Calculated properties

Task: estimate the r²SCAN on HSE06 geometries result for a technetium-for-zinc substitution in ZnO (charge +3, spin 1, about C3v symmetry, nucleus: Zn with 4 O at 1.90 to 2.24 Å, 3.11 Å from the atom with the most spin, mean of 3 alike).
Answer: quadrupole coupling eQVzz/h of ⁶⁷Zn 44.8 MHz and net spin on the atom (in its Voronoi cell) 0.010 electrons